Calculated properties

Calculations on the ligand transfer F* + MoO2Cl2 → Cl* + MoO2FCl, which hands Cl to a top La atom (originally bonded to 9 F) on (0001) LaF₃ (1.33 nm² surface cell) with ωB97M-V//r2SCAN+rVV10 (remark: not checked against measurements) yield an adsorption energy before reaction (negative if bound) of -1.42 eV.
With r2SCAN+rVV10, we obtain for the reaction O-Ni(C5H5)* + HCOOH → O-Ni(O2CH)* + CpH (co-reactant's ligand exchange; following O-H* + NiCp2 → O-Ni(C5H5)* + CpH; the grafted Ni is bonded to one O of the surface) on α-cristobalite SiO2(101) with 4.9 single silanols per nm² (1.63 nm² cell) (remark: not checked against measurements) an adsorption energy before reaction (negative if bound) of -0.93 eV, a reaction energy (from the separated reactants to the separated products) of 0.81 eV, a reaction energy (from the separated reactants to the separated products, at the best site found) of 0.07 eV, a reaction energy (from the separated reactants to the adsorbed products, before desorption) of -0.71 eV and a desorption energy of the gaseous product of 1.51 eV.
Calculations on the reaction O-SnCl3* + H2O → O-SnCl2(OH)* + HCl (co-reactant's ligand exchange; following O-H* + SnCl4 → O-SnCl3* + HCl; the grafted Sn is bonded to one O and one OH of the surface) on hydroxylated bixbyite In₂O₃(111) with 3.4 bridging OH/nm² (1.78 nm² surface cell) with RPBE//r2SCAN+rVV10 (remark: not checked against measurements) yield an adsorption energy before reaction (negative if bound) of -0.46 eV, a reaction energy (from the separated reactants to the separated products) of 0.52 eV, a reaction energy (from the separated reactants to the adsorbed products, before desorption) of 0.38 eV and a desorption energy of the gaseous product of 0.14 eV.
Calculations on the ligand transfer F* + Sn(acac)2 → acac* + SnF(acac), which hands acac to a top Hf atom (originally bonded to 5 F and 1 O) on a-HfO₂ surface, F surface density 6.7 nm⁻² (1.19 nm² surface cell) with rev-vdW-DF2//r2SCAN+rVV10 (remark: not checked against measurements; one patch of a glass that a learned potential made; the surface is metastable, as it has a lower form) yield an adsorption energy before reaction (negative if bound) of -1.41 eV, a reaction energy (from the separated reactants to the separated products) of -0.59 eV, a reaction energy (from the separated reactants to the adsorbed products, before desorption) of -1.01 eV and a desorption energy of the gaseous product of 0.43 eV.